Calculated properties

compound & space group & system & theory & high-frequency dielectric constant used as input to AMSET \\
\hline
Ag₃Bi₄La₃ & I4̄3d & temperature: 900, bands: hse06, carriers: holes, doping: 19 & perturbation theory (r2SCAN) & 24.8 \\
In₁₆O₁₇ & Amm2 & - & perturbation theory (r2SCAN) & 5.3 \\
HgTe₅ & P3₂21 & temperature: 300, bands: hse06, carriers: electrons, doping: 19 & perturbation theory (r2SCAN) & 23.2 \\
InSiTe₃ & R3̄ & temperature: 600, bands: hse06, carriers: electrons, doping: 19 & perturbation theory (r2SCAN) & 10.8 \\
tetragonal scheelite BiO₄V & - & temperature: 900, bands: hse06, carriers: electrons, doping: 19 & perturbation theory (r2SCAN) & 6.5 \\
C₆La₂Sr & P2₁/c & temperature: 900, bands: hse06, carriers: electrons, doping: 19 & perturbation theory (r2SCAN) & 8.0 \\
AlGa₁₂InN₁₄ & Pmc2₁ & - & perturbation theory (r2SCAN) & 5.5 \\
Ga₃In₄N₇ & P3₁ & temperature: 600, bands: hse06, carriers: holes, doping: 19 & perturbation theory (r2SCAN) & 7.4 \\
delafossite CuInO2 & R-3m & - & perturbation theory (r2SCAN) & 5.0 \\
AgIn₂NaSe₄ & R3̄m & temperature: 600, bands: hse06, carriers: holes, doping: 19 & perturbation theory (r2SCAN) & 8.8 \\
half-Heusler BiLuNi & - & temperature: 300, bands: hse06, carriers: holes, doping: 19 & perturbation theory (r2SCAN) & 21.4 \\
InLa₃Po₆ & Cmc2₁ & temperature: 900, bands: hse06, carriers: holes, doping: 19 & perturbation theory (r2SCAN) & 10.2 \\
spinel CdGa₂O₄ & - & temperature: 300, bands: hse06, carriers: electrons, doping: 19 & perturbation theory (r2SCAN) & 4.1 \\
Al₂GeS & I4̄2d & - & perturbation theory (r2SCAN) & 8.9 \\
marcasite-type RuSb₂ & - & - & perturbation theory (r2SCAN) & 21.6 \\
Bi₂Sn₂Sr₇ & R3̄m & temperature: 900, bands: hse06, carriers: holes, doping: 19 & perturbation theory (r2SCAN) & 9.1 \\
BaLa₂S₅Zn & I4/mcm & - & perturbation theory (r2SCAN) & 6.3 \\
sulvanite Cu₃NbTe₄ & P4̄3m & temperature: 900, bands: hse06, carriers: electrons, doping: 19 & perturbation theory (r2SCAN) & 9.0 \\
ordered HgAs₀.₇₅P₁.₂₅ & P1 & - & perturbation theory (r2SCAN) & 13.9 \\
NaLaSn3Te5 & R3m & temperature: 600, bands: hse06, carriers: electrons, doping: 19 & perturbation theory (r2SCAN) & 15.4 \\
Cd2SbAs & Pca21 & temperature: 600, bands: hse06, carriers: holes, doping: 19 & perturbation theory (r2SCAN) & 19.7 \\
chalcopyrite AgInS2 & I-42d & temperature: 600, bands: hse06, carriers: holes, doping: 19 & perturbation theory (r2SCAN) & 6.6 \\
SSn & P2₁3 & temperature: 300, bands: hse06, carriers: holes, doping: 19 & perturbation theory (r2SCAN) & 10.4 \\
HfI₂ & P6₃/mmc & temperature: 600, bands: hse06, carriers: holes, doping: 19 & perturbation theory (r2SCAN) & 11.0 \\
pyrite-type CdSe2 & Pa-3 & - & perturbation theory (r2SCAN) & 8.9 \\
ZrI2 & P63/mmc & temperature: 900, bands: hse06, carriers: holes, doping: 19 & perturbation theory (r2SCAN) & 10.9 \\
Zn4BiSb7 & P21 & temperature: 600, bands: hse06, carriers: electrons, doping: 19 & perturbation theory (r2SCAN) & 13.5 \\
LiMoO₂ & P1̄ & - & perturbation theory (r2SCAN) & 9.6 \\
ordered Mg₃As₁.₅P₀.₅ & P4₂/nmc & - & perturbation theory (r2SCAN) & 6.9 \\
BiIrTe & P213 & temperature: 600, bands: hse06, carriers: holes, doping: 19 & perturbation theory (r2SCAN) & 23.0 \\
Ag2InAlTe4 & I-4 & temperature: 900, bands: hse06, carriers: electrons, doping: 19 & perturbation theory (r2SCAN) & 8.5 \\
NbRe₅Te₈ & P1 & temperature: 600, bands: hse06, carriers: holes, doping: 19 & perturbation theory (r2SCAN) & 15.9 \\